According to PBEsol, the band of the Si-O stretch of OH bonded to Si (mixed with the motion of the slab's own bonds; the lower in wavenumber of 2 such; 4 modes per cell) at the reacting site before the step O-H* + Si(nPr)(OMe)3 → O-Si(OMe)3* + C3H8 on SiO₂ (amorphous, surface OH: 4.1 nm⁻²) (lateral cell size 1.5 nm²) (remark: not checked against measurements; one small patch, and a learned potential made the glass) has an infrared intensity I⊥ (per cell, field perpendicular to the surface plane) of 230 km/mol.